crystal & space group & functional & result \\
\hline
Ca2AuSb & P4/mmm & DFT-PBEsol & calculated band gap 0.0 eV \\
MgZrRhAl & F-43m & TASK & electron band mass 0.90 m_0 \\
Pd2B & Pnnm & r2SCAN+SOC & formation energy -0.3 eV atom⁻¹ \\
MgZr2N & R3m & DFT-PBEsol & electrical resistivity at 300 K 33 μΩ·cm \\